Calculated properties

- ordered Cd0.5Hg0.5S [P3m1], at 4 GPa: DFT-LDA theoretical band gap 0.20 eV
- cubic indium mononitride: DFT (PBEsol) Vickers hardness (empirical estimate) 7.958 GPa, longitudinal speed of sound in a polycrystal 5.458 km/s, transverse speed of sound in a polycrystal 2.768 km/s, elastic Debye temperature 370.1 K [experimental value: InN (P63mc): Vickers hardness 11.2 GPa, Debye temperature 660 K (calorimetric, fit over narrow temperature range, heat capacity Debye fit)]